First-principles data

At the r2SCAN meta-GGA level, ZrPtCoZn in I-4m2 shows a net spin moment of 0.26 Bohr magnetons per atom.